Simulation summary

bare tetragonal SrTiO3(001), TiO2-ended, ordered monolayer of the thiol C10H5F17S (R-SH → RS* + H*, R = 1H,1H,2H,2H-perfluorodecyl, H* on a surface anion), molecular coverage 2.2 nm⁻², 2 per periodic cell by optB88-vdW on rev-vdW-DF2 geometries (remark: this kind of calculation missed its lab check; such changes were mostly too negative) → work function shift ΔΦ on coating (vacuum-level step, excluding band bending) 0.61 eV
clean Pd(111), ordered monolayer of the phosphonic acid C4H11O3P (R-PO(OH)2 → RPO3H* + ½ H2, R = butyl), molecular coverage 5.09 nm⁻², 1 per periodic cell by optB88-vdW on rev-vdW-DF2 geometries (remark: this kind of calculation missed its lab check; r2SCAN+rVV10's magnetism here may be an artefact; such changes were mostly too negative; noisy by about 0.05 eV) → ΔWF upon coating -1.67 eV
adsorbate-free GaN(10-10), ordered monolayer of the amine C12H27N (R-NH2 → RNH2*, R = dodecyl), molecular coverage 2.43 nm⁻², 2 per periodic cell by rev-vdW-DF2 (remark: this kind of calculation missed its lab check; such changes were mostly too negative; protons moved, so the layer isn't quite the equation's product) → work function shift ΔΦ on coating (vacuum-level step, excluding band bending) -0.89 eV
bare monoclinic ZrO2(-111), ordered monolayer of the phosphonic acid C11H26NO3P (R-PO(OH)2 → RPO3H* + H*, R = 11-aminoundecyl, H* on a surface anion), 4.51 molecules per nm², 2 per cell by BEEF-vdW on rev-vdW-DF2 geometries (remark: this kind of calculation missed its lab check; such changes were mostly too negative; a proton has passed between the heads, so the equation gives their average form) → work function shift ΔΦ on coating (vacuum-level step, excluding band bending) -1.09 eV
bare wurtzite ZnO(10-10), ordered monolayer of the phosphonic acid C11H23O3P (R-PO(OH)2 → RPO3H* + H*, R = undec-10-enyl, H* on a surface anion), molecular coverage 3.98 nm⁻², 2 per periodic cell by BEEF-vdW on rev-vdW-DF2 geometries (remark: this kind of calculation missed its lab check; such changes were mostly too negative; a proton has passed between the heads, so the equation gives their average form) → work function shift ΔΦ on coating (vacuum-level step, excluding band bending) 0.23 eV
bare Cu(110), ordered monolayer of the amine C4H11N (R-NH2 → RNH2*, R = butyl), 4.46 molecules per nm², 2 per cell by r²SCAN+rVV10 on rev-vdW-DF2 geometries (remark: this kind of calculation missed its lab check; such changes were mostly too negative; a thicker slab binds a little more weakly) → ΔWF upon coating -2.52 eV
bare Co(0001), ordered monolayer of the carboxylic acid C12H25NO2 (R-COOH → RCOO* + ½ H2, R = 11-aminoundecyl), 3.81 molecules per nm², 1 per cell by rev-vdW-DF2 (remark: this kind of calculation missed its lab check; such changes were mostly too negative) → ΔWF upon coating -1.94 eV
adsorbate-free Cu2O(111), ordered monolayer of the carboxylic acid C5H10O2 (R-COOH → RCOO* + H*, R = butyl, H* on a surface anion), molecular coverage 4.84 nm⁻², 3 per periodic cell by optB88-vdW on rev-vdW-DF2 geometries (remark: this kind of calculation missed its lab check; such changes were mostly too negative; a non-stoichiometric surface may be more stable; not every molecule is bonded to the surface; protons moved, so the layer isn't quite the equation's product; includes a rearrangement of the surface) → work function shift ΔΦ on coating (vacuum-level step, excluding band bending) -1.54 eV
clean Rh(111), ordered monolayer of the phosphonic acid C18H39O3P (R-PO(OH)2 → RPO3* + H2, R = octadecyl), molecular coverage 4.02 nm⁻², 1 per periodic cell by BEEF-vdW on rev-vdW-DF2 geometries (remark: this kind of calculation missed its lab check; such changes were mostly too negative) → ΔWF upon coating -0.86 eV
bare α-Al2O3(0001), ordered monolayer of the phosphonic acid C6H2F5O3P (R-PO(OH)2 → RPO3H* + H*, R = pentafluorophenyl, H* on a surface anion), 2.56 molecules per nm², 1 per cell by optB88-vdW on rev-vdW-DF2 geometries (remark: this kind of calculation missed its lab check; such changes were mostly too negative; protons moved, so the layer isn't quite the equation's product; includes a rearrangement of the surface) → work function shift ΔΦ on coating (vacuum-level step, excluding band bending) 1.17 eV
clean Ir(111), ordered monolayer of the phosphonic acid C6H2F5O3P (R-PO(OH)2 → RPO3H* + ½ H2, R = pentafluorophenyl), molecular coverage 3.14 nm⁻², 2 per periodic cell by optB88-vdW on rev-vdW-DF2 geometries (remark: this kind of calculation missed its lab check; such changes were mostly too negative; noisy by about 0.05 eV) → ΔWF upon coating -0.84 eV
bare SnO2(110) in the rutile structure, ordered monolayer of the thiol C11H24S (R-SH → RS* + H*, R = undecyl, H* on a surface anion), molecular coverage 3.11 nm⁻², 2 per periodic cell by rev-vdW-DF2 (remark: this kind of calculation missed its lab check; sensitive to the slab's thickness; such changes were mostly too negative) → work function shift ΔΦ on coating (vacuum-level step, excluding band bending) -1.38 eV
bare MgO(100), ordered monolayer of the amine C8H19N (R-NH2 → RNH2*, R = octyl), 3.25 molecules per nm², 2 per cell by BEEF-vdW on rev-vdW-DF2 geometries (remark: this kind of calculation missed its lab check; such changes were mostly too negative) → work function shift ΔΦ on coating (vacuum-level step, excluding band bending) -1.32 eV
Si(111), with one OH on each top Si atom, ordered monolayer of the aminosilane C8H21NSi (O-H* + R-SiMe2(NMe2) → O-SiMe2R* + HNMe2, R = butyl), molecular coverage 2.23 nm⁻², 2 per periodic cell by rev-vdW-DF2 (remark: this kind of calculation missed its lab check; such changes were mostly too negative) → work function shift ΔΦ on coating (vacuum-level step, excluding band bending) -0.15 eV
clean Nb(110), ordered monolayer of the thiol C12H26S (R-SH → RS* + ½ H2, R = dodecyl), molecular coverage 3.72 nm⁻², 2 per periodic cell by rev-vdW-DF2 (remark: this kind of calculation missed its lab check; such changes were mostly too negative) → ΔWF upon coating -1.90 eV
uncoated hexagonal La2O3 (0001), ordered monolayer of the sulfonic acid C6H6O3S (R-SO3H → RSO3* + H*, R = phenyl, H* on a surface anion), molecular coverage 2.99 nm⁻², 2 per periodic cell by rev-vdW-DF2 (remark: this kind of calculation missed its lab check; such changes were mostly too negative; includes a rearrangement of the surface) → work function shift ΔΦ on coating (vacuum-level step, excluding band bending) -1.69 eV
bare RuO2(110), ordered monolayer of the sulfonic acid C8H18O3S (R-SO3H → RSO3* + H*, R = octyl, H* on a surface anion), 3.4 molecules per nm², 2 per cell by rev-vdW-DF2 (remark: this kind of calculation missed its lab check; r2SCAN+rVV10's magnetism here may be an artefact; such changes were mostly too negative; without spin, though the layer may be magnetic) → ΔWF upon coating -0.14 eV
adsorbate-free RuAl(110), ordered monolayer of the amine C4H11N (R-NH2 → RNH2*, R = butyl), molecular coverage 3.19 nm⁻², 2 per periodic cell by BEEF-vdW on rev-vdW-DF2 geometries (remark: this kind of calculation missed its lab check; r2SCAN+rVV10's magnetism here may be an artefact; such changes were mostly too negative) → ΔWF upon coating -2.23 eV
β-Ga2O3, clean (010) surface, ordered monolayer of the carboxylic acid C7H6O2 (R-COOH → RCOO* + H*, R = phenyl, H* on a surface anion), molecular coverage 2.91 nm⁻², 2 per periodic cell by rev-vdW-DF2 (remark: this kind of calculation missed its lab check; such changes were mostly too negative) → work function shift ΔΦ on coating (vacuum-level step, excluding band bending) -2.23 eV
bare CoSi2(111), ending in a Si-Co-Si trilayer, ordered monolayer of the carboxylic acid C13H26O2 (R-COOH → RCOO* + ½ H2, R = dodecyl), molecular coverage 3.28 nm⁻², 2 per periodic cell by BEEF-vdW on rev-vdW-DF2 geometries (remark: this kind of calculation missed its lab check; such changes were mostly too negative) → ΔWF upon coating -2.23 eV
adsorbate-free NiAl(110), ordered monolayer of the carboxylic acid C3H6O2 (R-COOH → RCOO* + ½ H2, R = ethyl), molecular coverage 4.33 nm⁻², 1 per periodic cell by rev-vdW-DF2 (remark: this kind of calculation missed its lab check; such changes were mostly too negative) → ΔWF upon coating -1.91 eV
bare WC(0001), ending in W, ordered monolayer of the carboxylic acid C9H18O2 (R-COOH → RCOO* + ½ H2, R = octyl), 4.55 molecules per nm², 1 per cell by optB88-vdW on rev-vdW-DF2 geometries (remark: this kind of calculation missed its lab check; such changes were mostly too negative; noisy by about 0.05 eV; a carboxylate has bent over, and binds through its carbon too) → ΔWF upon coating -0.53 eV
adsorbate-free TiC(100), ordered monolayer of the carboxylic acid C7H6O2 (R-COOH → RCOO* + ½ H2, R = phenyl), molecular coverage 3.06 nm⁻², 2 per periodic cell by BEEF-vdW on rev-vdW-DF2 geometries (remark: this kind of calculation missed its lab check; such changes were mostly too negative) → ΔWF upon coating -0.61 eV
clean Al(111), ordered monolayer of the carboxylic acid C19H38O2 (R-COOH → RCOO* + ½ H2, R = octadecyl), molecular coverage 3.63 nm⁻², 1 per periodic cell by r²SCAN+rVV10 on rev-vdW-DF2 geometries (remark: this kind of calculation missed its lab check; such changes were mostly too negative; a thicker slab binds a little more weakly) → ΔWF upon coating -1.79 eV
adsorbate-free AlN(10-10), ordered monolayer of the phosphonic acid C4H11O3P (R-PO(OH)2 → RPO3H* + H*, R = butyl, H* on a surface anion), molecular coverage 4.32 nm⁻², 2 per periodic cell by optB88-vdW on rev-vdW-DF2 geometries (remark: this kind of calculation missed its lab check; such changes were mostly too negative; protons moved, so the layer isn't quite the equation's product; the molecules pull a cation off the surface, and may etch it) → work function shift ΔΦ on coating (vacuum-level step, excluding band bending) -0.76 eV
clean Ni(111), ordered monolayer of the sulfonic acid C4H10O3S (R-SO3H → RSO3* + ½ H2, R = butyl), molecular coverage 4.81 nm⁻², 1 per periodic cell by optB88-vdW on rev-vdW-DF2 geometries (remark: this kind of calculation missed its lab check; such changes were mostly too negative; noisy by about 0.05 eV) → ΔWF upon coating -0.61 eV
clean Ta(110), ordered monolayer of the carboxylic acid C13H23F3O2 (R-COOH → RCOO* + ½ H2, R = 12,12,12-trifluorododecyl), molecular coverage 3.26 nm⁻², 1 per periodic cell by rev-vdW-DF2 (remark: this kind of calculation missed its lab check; such changes were mostly too negative; a carboxylate has bent over, and binds through its carbon too) → ΔWF upon coating -0.67 eV
clean Ru(0001), ordered monolayer of the amine C18H39N (R-NH2 → RNH2*, R = octadecyl), molecular coverage 4.54 nm⁻², 2 per periodic cell by BEEF-vdW on rev-vdW-DF2 geometries (remark: this kind of calculation missed its lab check; such changes were mostly too negative) → ΔWF upon coating -2.94 eV
clean Pt(111), ordered monolayer of the carboxylic acid C5H10O2 (R-COOH → RCOO* + ½ H2, R = butyl), molecular coverage 5 nm⁻², 1 per periodic cell by optB88-vdW on rev-vdW-DF2 geometries (remark: this kind of calculation missed its lab check; such changes were mostly too negative; noisy by about 0.05 eV) → ΔWF upon coating -2.16 eV
OH-terminated 4H-SiC(0001), one OH per outermost Si atom, ordered monolayer of the aminosilane C14H16F17NSi (O-H* + R-SiMe2(NMe2) → O-SiMe2R* + HNMe2, R = 1H,1H,2H,2H-perfluorodecyl), molecular coverage 2.44 nm⁻², 1 per periodic cell by rev-vdW-DF2 (remark: this kind of calculation missed its lab check; on the hexagonally stacked one of this polytype's two terraces; such changes were mostly too negative; the uncoated slab has two close forms, which differ in work function) → work function shift ΔΦ on coating (vacuum-level step, excluding band bending) 0.46 eV
clean Ag(111), ordered monolayer of the carboxylic acid C12H22O2 (R-COOH → RCOO* + ½ H2, R = undec-10-enyl), molecular coverage 5.56 nm⁻², 2 per periodic cell by optB88-vdW on rev-vdW-DF2 geometries (remark: this kind of calculation missed its lab check; such changes were mostly too negative; noisy by about 0.05 eV) → ΔWF upon coating 0.08 eV
bare TiO2(110) in the rutile structure, ordered monolayer of the thiol C11H24OS (R-SH → RS* + H*, R = 11-hydroxyundecyl, H* on a surface anion), molecular coverage 5.23 nm⁻², 2 per periodic cell by rev-vdW-DF2 (remark: this kind of calculation missed its lab check; sensitive to the slab's thickness; such changes were mostly too negative; not every molecule is bonded to the surface; protons moved, so the layer isn't quite the equation's product) → work function shift ΔΦ on coating (vacuum-level step, excluding band bending) 0.88 eV